DFT results

## defect of charge +2 consisting of holes self-trapped as a peroxide in non-crystalline InGaZnO4, on atoms within a few Å of an O site at the top of the valence band, originally bonded to Zn at 1.95 Å, Ga at 1.95 Å, Zn at 2.00 Å, In at 2.17 Å
HISS results
remark: a learned potential made the glass; not checked against measurements, and a related check on crystals missed; one site in one model
(2+/0) level's depth below the conduction band minimum: 2.33 eV
(2+/0) level relative to the valence band maximum: 0.93 eV

## low-density amorphous SiO2 network, one Kr atom
PBE0-D3(BJ) on r²SCAN+rVV10 geometries results
remark: not checked against measurements; the glass is a bond-switching model
E_sol (most stable site, vs. free gas, < 0 if bound, median of 5 cells): -0.29 eV